## α-Al2O3 (space group R-3c), vanadium (V, which isn't a vacancy) on Al's site, charge -1, spin 3/2, about C3 symmetry
DD-PBE0 on HSE06 geometries results
total spin population on the Al atoms: 0.04 electrons
total spin population on the O atoms: 0.29 electrons
total spin population on the V atoms: 2.66 electrons

## 2H-AlN, Au(Al), q = +1, S = 3/2, approximately C_3v symmetry
HSE results
total spin population on the Al atoms: 0.08 electrons
total spin population on the Au atoms: 0.80 electrons
total spin population on the N atoms: 2.12 electrons

## ordered Hf0.5Zr0.5O2 (space group Pc), La(Hf)–Al(Hf) center, ferroelectric orthorhombic phase with alternating (001) planes of Hf and Zr, q = -1, S = 1/2, near-C1 symmetry
DD-PBE0 on HSE06 geometries results
remark: this charge is never the stable one
total spin population on the Al atoms: -0.01 electrons
total spin population on the Hf atoms: 0.00 electrons
total spin population on the La atoms: 0.01 electrons
total spin population on the O atoms: 1.01 electrons
total spin population on the Zr atoms: -0.01 electrons